Computed values

The (100) surface of Ta3As (I-4) (12.9 Å thick film) was studied in DFT-HSE06 (remark: doubtful: it includes the strain energy of another functional's geometry), where its surface formation energy equals 2.53 J m⁻².